First-principles data

We ran ωB97X-D3(BJ) on an intermediate of the gas-phase ligand exchange Sc(Me-amd)Cp2 + BH3 → ScHCp2 + BH2N(C(CH3)(NCH3))(CH3) (singlet, with both the old and the new bonds; Me-amd: N,N'-dimethylacetamidinate) and found that its B-N distance (bond that the reaction forms) is 1.55 Å and its B-N Mayer bond order (bond that the reaction forms) is 0.79.